First-principles data

Q: What does PBEsol give for CaMgTe2 (space group No. 156) (+3.6% biaxial strain in the (0001) plane)?
A: The strain perpendicular to the (0001) plane is -5.729 %.

Task: estimate the PBEsol result for TiCrC2 (space group No. 166) (+1.6% biaxial strain in the (0001) plane).
Answer: strain perpendicular to the (0001) plane -0.997 %

Task: estimate the r2SCAN result for Co2Al5 (space group P63/mmc) (-1.5% biaxial strain in the (0001) plane).
Answer: strain perpendicular to the (0001) plane 0.762 %

Q: What does PBE+D3(BJ) give for W2ZrS6 (space group No. 156) (-1.5% biaxial strain in the (0001) plane)?
A: The strain perpendicular to the (0001) plane is 0.555 %.

Task: estimate the PBEsol result for LiBaP (space group No. 189) (+0.8% biaxial strain in the (0001) plane).
Answer: strain perpendicular to the (0001) plane -0.597 %

Q: What does LDA give for NiPtF6 (space group R-3) (+1.5% biaxial strain in the (0001) plane)?
A: The strain perpendicular to the (0001) plane is -1.436 %.

Q: What does PBEsol give for Zr3CN (space group No. 148) (-2% biaxial strain in the (0001) plane)?
A: The strain perpendicular to the (0001) plane is 1.440 %.

Q: What does PBE give for Sc5Ga2N7 (space group No. 166) (+0.5% biaxial strain in the (0001) plane)?
A: The strain perpendicular to the (0001) plane is -0.218 %.

Task: estimate the PBEsol result for PdAu (space group R-3m) (+1.5% biaxial strain in the (0001) plane).
Answer: strain perpendicular to the (0001) plane -1.474 %

Q: What does PBE give for Nb4C2PS (space group No. 187) (-1.2% biaxial strain in the (0001) plane)?
A: The strain perpendicular to the (0001) plane is 1.194 %.

Q: What does PBEsol give for InAlBi2 (space group No. 160) (+1.6% biaxial strain in the (0001) plane)?
A: The strain perpendicular to the (0001) plane is -1.066 %.

Task: estimate the PBEsol result for ZrMoN2 (space group No. 166) (+0.75% biaxial strain in the (0001) plane).
Answer: strain perpendicular to the (0001) plane -0.820 %

Q: What does r2SCAN give for LiLa2FeO6 (space group No. 148) (+2.4% biaxial strain in the (0001) plane)?
A: The strain perpendicular to the (0001) plane is -1.436 %.

Q: What does PBE give for InGaZnO4 (space group R3m) (-0.75% biaxial strain in the (0001) plane)?
A: The strain perpendicular to the (0001) plane is 0.703 %.

Q: What does PBE give for HfZrTi2N4 (space group No. 160) (+1% biaxial strain in the (0001) plane)?
A: The strain perpendicular to the (0001) plane is -0.755 %.

Task: estimate the r2SCAN result for GaBP2 (space group No. 160) (-3% biaxial strain in the (0001) plane).
Answer: strain perpendicular to the (0001) plane 1.005 %

Q: What does PBE+D3(BJ) give for Hf3Te4 (space group No. 166) (+0.75% biaxial strain in the (0001) plane)?
A: The strain perpendicular to the (0001) plane is -0.313 %.

Q: What does PBEsol give for wurtzite boron nitride (+0.75% biaxial strain in the (0001) plane)?
A: The strain perpendicular to the (0001) plane is -0.084 %.

Q: What does PBEsol give for BaAl2B2O7 (space group No. 155) (+1.5% biaxial strain in the (0001) plane)?
A: The strain perpendicular to the (0001) plane is -1.651 %.

Q: What does PBEsol give for 14H-carborundum (-3.6% biaxial strain in the (0001) plane)?
A: The strain perpendicular to the (0001) plane is 0.870 %.

Task: estimate the LDA result for CoBi2GeO6 (space group No. 146) (-1.5% biaxial strain in the (0001) plane).
Answer: strain perpendicular to the (0001) plane 1.749 %

Q: What does PBEsol give for InGaAlP3 (space group No. 156) (-2% biaxial strain in the (0001) plane)?
A: The strain perpendicular to the (0001) plane is 1.108 %.

Q: What does r2SCAN+D3(BJ) give for molybdenum sulfoselenide (space group No. 164) (+0.8% biaxial strain in the (0001) plane)?
A: The strain perpendicular to the (0001) plane is -0.322 %.

Q: What does PBEsol give for ZrTiN2 (space group R-3m) (+0.8% biaxial strain in the (0001) plane)?
A: The strain perpendicular to the (0001) plane is -0.654 %.